Simulation summary

CdHg3Zn2Te6 (Pm); r2SCAN; length of lattice vector a: 7.867 Å; unit-cell edge length b: 4.528 Å; length of lattice vector c: 11.11 Å
FeCl₃ (P1), Te_Cl (site 3 of 6), 1/24 substitution; r2SCAN+D3(BJ); length of lattice vector a: 3.716 Å; unit-cell edge length b: 7.006 Å; length of lattice vector c: 9.297 Å; average of the 2 shortest interatomic distances from the doping site: 2.643 Å; relative variation of the volume per atom: 1.520 %
La3Cu3Al (P21/m); r2SCAN; length of lattice vector a: 4.349 Å; unit-cell edge length b: 13.89 Å; length of lattice vector c: 5.773 Å
Cu₃Si (Pmmn), Ag_Cu (site 1 of 2), 1/24 substitution; PBEsol; length of lattice vector a: 4.091 Å; unit-cell edge length b: 5.158 Å; length of lattice vector c: 4.453 Å; average of the 12 shortest interatomic distances from the doping site: 2.626 Å; relative variation of the volume per atom: 1.800 %
Na₂LaYSe₄ (P2/m); r2SCAN; length of lattice vector a: 7.348 Å; unit-cell edge length b: 4.250 Å; length of lattice vector c: 7.370 Å
PdAu₂Sn₃ (R3̄c), Ni_Pd, 1/4 substitution; r2SCAN; length of lattice vector a: 7.333 Å; length of lattice vector c: 16.70 Å; average of the 8 shortest interatomic distances from the doping site: 2.709 Å; relative variation of the volume per atom: -1.185 %
In7P3AsSb3 (Cm); r2SCAN; length of lattice vector a: 7.604 Å; unit-cell edge length b: 4.390 Å; length of lattice vector c: 25.34 Å
Y₄InSe₃ (I4/mmm); r2SCAN; length of lattice vector a: 5.891 Å; length of lattice vector c: 11.79 Å; density: 5.742 g/cm3; average nearest-neighbour interatomic distance: 2.936 Å; average bond length from Se to its 6 closest atoms: 2.943 Å
MnSi₂, (001)-cut slab, approximately 15 Å thick; PBEsol; length of lattice vector a: 3.072 Å; average nearest-neighbour interatomic distance: 2.420 Å; geometric thickness (center to center of the outermost atoms): 13.61 Å
CdI2-type NiO₂, Ge_Ni, 1/9 substitution; r2SCAN+D3(BJ); length of lattice vector a: 2.790 Å; length of lattice vector c: 4.382 Å; average of the 6 shortest interatomic distances from the doping site: 1.899 Å; relative variation of the volume per atom: 1.285 %
HgZn₅S₄Se₂ (P1), Mg_Zn (site 1 of 5), 1/10 substitution; PBEsol; length of lattice vector a: 3.906 Å; unit-cell edge length b: 6.457 Å; length of lattice vector c: 10.40 Å; average of the 4 shortest interatomic distances from the doping site: 2.454 Å; relative variation of the volume per atom: 1.379 %
Ta₂W₂S₇Te (P3m1), Bi_S (site 5 of 7), 1/21 substitution; r2SCAN+D3(BJ); length of lattice vector a: 3.270 Å; length of lattice vector c: 25.46 Å; average of the 3 shortest interatomic distances from the doping site: 3.104 Å; relative variation of the volume per atom: 0.443 %
Hf2Sn2S5Se3 (Pm), Cl substituting for S (site 2 of 5), 1 in 10; r2SCAN+D3(BJ); length of lattice vector a: 6.377 Å; unit-cell edge length b: 3.695 Å; length of lattice vector c: 12.20 Å; average of the 3 shortest interatomic distances from the doping site: 2.669 Å; relative variation of the volume per atom: -0.603 %
NaLiSn₂Br₆ (R3); PBEsol; length of lattice vector a: 7.329 Å; length of lattice vector c: 19.55 Å
La₂TaNbO₈ (P2), Zr_La (site 1 of 2), 1/4 substitution; r2SCAN; length of lattice vector a: 5.223 Å; unit-cell edge length b: 5.531 Å; length of lattice vector c: 5.439 Å; average of the 8 shortest interatomic distances from the doping site: 2.272 Å; relative variation of the volume per atom: -5.501 %
CoCuSn2 (P-6m2); PBEsol; length of lattice vector a: 4.002 Å; length of lattice vector c: 9.967 Å; density: 8.645 g/cm3; average nearest-neighbour interatomic distance: 2.531 Å; smallest interatomic separation: 2.424 Å
NiWO4 (P2/c), Na substituting for W, 1 in 4; r2SCAN (remark: not the ground state); length of lattice vector a: 4.453 Å; unit-cell edge length b: 5.443 Å; length of lattice vector c: 5.104 Å; average of the 6 shortest interatomic distances from the doping site: 2.228 Å; relative variation of the volume per atom: -2.871 %
Sr2Zn3InGe4 (P-4m2), Si substituting for Ge (site 3 of 3), 12.5% Si; r2SCAN; length of lattice vector a: 4.492 Å; length of lattice vector c: 10.61 Å; average of the 5 shortest interatomic distances from the doping site: 2.626 Å; relative variation of the volume per atom: -0.736 %
Li₂SrAg₂P₂ (R3̄m); r2SCAN; length of lattice vector a: 4.364 Å; length of lattice vector c: 23.57 Å; density: 4.859 g/cm3; average nearest-neighbour interatomic distance: 2.637 Å; smallest interatomic separation: 2.538 Å
Ti4Ga2AlGe5 (C2), Zr substituting for Ti (12-fold site), 1 in 16; r2SCAN; length of lattice vector a: 5.245 Å; unit-cell edge length b: 5.245 Å; length of lattice vector c: 14.26 Å; average of the 12 shortest interatomic distances from the doping site: 2.953 Å; relative variation of the volume per atom: 0.934 %
TiPtSe₄, Ta_Ti in a sheet, 1/6 substitution; r2SCAN; length of lattice vector a: 3.622 Å; unit-cell edge length b: 6.038 Å; geometric thickness (center to center of the outermost atoms): 3.397 Å; average of the 6 shortest interatomic distances from the doping site: 2.588 Å; relative change in area per atom: 0.203 %
Sc₂Pd₂Ge₃ (Cmcm); r2SCAN; length of lattice vector a: 4.028 Å; unit-cell edge length b: 17.63 Å; length of lattice vector c: 6.922 Å; density: 7.036 g/cm3; average nearest-neighbour interatomic distance: 2.580 Å; smallest interatomic separation: 2.404 Å
La4GeAs2 (I-42d), Bi substituting for Ge, 1 in 4; r2SCAN; length of lattice vector a: 9.359 Å; length of lattice vector c: 9.270 Å; average of the 8 shortest interatomic distances from the doping site: 3.348 Å; relative variation of the volume per atom: 1.568 %
Rh₃BSn (I4/mcm); r2SCAN; length of lattice vector a: 5.731 Å; length of lattice vector c: 8.478 Å
Ag₂HgGeSe₂Te₂ (C2), Ni_Ag, 1/8 substitution; r2SCAN; length of lattice vector a: 13.56 Å; unit-cell edge length b: 6.167 Å; length of lattice vector c: 6.118 Å; average of the 4 shortest interatomic distances from the doping site: 2.470 Å; relative variation of the volume per atom: -1.449 %
Ta₂Nb₄VN₇ (P6̄m2), Hf_Ta, 16.7% Hf doping; r2SCAN; length of lattice vector a: 2.930 Å; length of lattice vector c: 19.92 Å; average of the 6 shortest interatomic distances from the doping site: 2.251 Å; relative variation of the volume per atom: 0.420 %
TlCu₂TaS₄ (Pm), Sb_Ta, 1/4 substitution; r2SCAN; length of lattice vector a: 5.560 Å; unit-cell edge length b: 7.449 Å; length of lattice vector c: 9.676 Å; average of the 4 shortest interatomic distances from the doping site: 2.351 Å; relative variation of the volume per atom: 2.246 %
Cd4Hg4S5Te3 (Pm), Sb substituting for Cd (site 1 of 4), 1 in 8; r2SCAN; length of lattice vector a: 7.651 Å; unit-cell edge length b: 4.391 Å; length of lattice vector c: 14.29 Å; average of the 4 shortest interatomic distances from the doping site: 2.774 Å; relative variation of the volume per atom: 1.456 %
Ti₃Pd₅ (P4/mmm), As_Ti (next to 10 Pd and 4 Ti), 1/12 substitution; r2SCAN; length of lattice vector a: 3.270 Å; length of lattice vector c: 11.52 Å; average of the 14 shortest interatomic distances from the doping site: 2.906 Å; relative variation of the volume per atom: -0.044 %
W₂TiSi₂C₅ (R3m), In_Si (site 2 of 2), 1/8 substitution; r2SCAN; length of lattice vector a: 3.190 Å; length of lattice vector c: 41.41 Å; average of the 4 shortest interatomic distances from the doping site: 2.174 Å; relative variation of the volume per atom: 2.377 %
Pd₃AuTe₈ (C2/m); r2SCAN; length of lattice vector a: 10.43 Å; unit-cell edge length b: 8.178 Å; length of lattice vector c: 8.813 Å
MgZnO2 (I-42d), Mn substituting for Zn, under +0.75% of biaxial strain in the (001) plane, 1 in 8; PBEsol; length of lattice vector a: 4.576 Å; length of lattice vector c: 9.125 Å; average of the 4 shortest interatomic distances from the doping site: 2.021 Å; relative variation of the volume per atom: 0.402 %